Simulation summary

Compound & Space group & Method & Result \\
\hline
MgHgCd$_2$Te$_4$ (102) surface & I$\bar{4}$2m & r²SCAN+rVV10 & ionization energy 5.55 eV \\
D0a TiCu$_3$ (021) surface & - & r2SCAN & surface energy 1.83 J/m2 \\
Ca$_2$LaRh (001) surface & Cmcm & r2SCAN & work function 2.57 eV \\
Li$_3$Zn$_3$ScTi$_5$O$_{16}$ (100) surface & P2$_1$ & r2SCAN & surface energy 1.04 J/m2 \\